ScCuZnAl (F-43m, No. 216), Ti-on-Sc substitution (Ti_Sc), on 1 of 8 sublattice sites | r2SCAN meta-GGA | electronic DOS in a window of about ±0.4 eV centered on the Fermi energy: 0.303 states/eV per atom
Ca2MgO3 (P-3m1), (11-20) surface, 4.9 Å film | DFT (PBEsol) | ionisation energy: 3.69 eV